First-principles data

- H interstitial in amorphous Ga-Zn-O (Ga:Zn = 2:1): HSE06 (relaxed in HSE06) (remark: a learned potential made the glass; probably too shallow; leaves out levels buried in the valence band) standard deviation among sites of the filled Kohn-Sham level of hydrogen, charge state -1 0.29 eV
- interstitial hydrogen in amorphous In2O3: DD-PBE0 (remark: a learned potential made the glass; leaves out levels buried in the valence band) standard deviation among sites of the filled Kohn-Sham level of hydrogen, charge state -1 0.15 eV
- amorphous indium gallium zinc oxide (In:Ga:Zn = 2:1:1 in atomic ratio) with interstitial hydrogen: hybrid DFT (HSE06) (remark: a learned potential made the glass; probably too shallow; leaves out levels buried in the valence band) standard deviation among sites of the filled Kohn-Sham level of hydrogen, charge state -1 0.23 eV